Calculated properties

crystal; symmetry; system; method; remark; result
Ca2AgNi2V3O12; I41/acd; -; r²SCAN+U; -; ΔEf -2.32 eV per atom
chalcopyrite BeSiN2; I-42d; temperature: 300; Boltzmann equation in r²SCAN; -; "average κL at 300 K (BTE, r2SCAN) 179.03 W/(m·K); minimum over directions of the r2SCAN lattice thermal conductivity (LTC) at 300 K 166 W/(m·K); max-to-min anisotropy ratio of the phonon thermal conductivity at 300 K from r²SCAN BTE calculations 1.23; r2SCAN BTE mode-averaged phonon linewidth normalized by frequency at 300 K 0.15 %; off-diagonal fraction κOD/κL at 300 K (BTE, r2SCAN) 0.35 %"
LaTe2S; Cmcm; -; r²SCAN+rVV10; -; "mass density 6.17 g/cm^3; formation energy with respect to competing phases -21 meV per atom; crystal binding energy relative to isolated atoms 4.58 eV per atom; Fermi-level density of states 0.16 per eV per atom"
Au3Ge5P6; I-43m; -; r²SCAN+rVV10; -; B0 87 GPa
MgBe5N4 (01-18) surface; R3m; -; r2SCAN; may be polar; surface energy γ 1.60 J/m2
BiV3O9; C2/c; (10-1) surface; r²SCAN+rVV10; -; surface energy γ 0.53 J/m2
CsKAs; P4/mbm; -; r²SCAN+rVV10; -; magnetic moment per atom 0.00 μB per atom
Gd2Si3O9; P63/mcm; -; r²SCAN, with HSE06's ε∞; -; maximum zone-center phonon frequency with LO-TO splitting 1136 cm-1
LiAsSe2; P21/c; -; r²SCAN+rVV10; -; ΔEf -0.63 eV per atom
Tl4PbBi3; P4/mmm; -; r2SCAN; -; volume per atom 31.4 Å³/atom
Fe2Pd; P4/mmm; -; r2SCAN; -; volume per atom 13.1 Å³/atom
NiPdP4; P2/m; -; PBEsol; -; volume per atom 14.7 Å³/atom
Sc5Se6; C2/m; -; r2SCAN; -; volume per atom 21.8 Å³/atom
In6WO12; R-3; -; r2SCAN; -; "BTE-calculated LTC along the a axis at 300 K using r2SCAN 3.23 W/(m·K); κL along b at 300 K (r2SCAN, phonon BTE) 3.23 W/(m·K); lattice thermal conductivity along the c axis at 300 K (BTE, r2SCAN) 4.06 W/(m·K); phonon mean free path at 50% cumulative lattice thermal conductivity at 300 K (BTE, r2SCAN) 37.0 nm; isotopically pure average lattice thermal conductivity at 300 K (r2SCAN, BTE) 3.51 W/(m·K); r2SCAN BTE 4ph share of heat-carrying phonon scattering at T = 300 K 7.1 %"
Li3N2; Immm; -; r²SCAN, from the optical spectrum; -; free-carrier plasma energy 4.41 eV
Nb5MoB12; Pmmm; -; r2SCAN; -; calculated electronic band gap 0.00 eV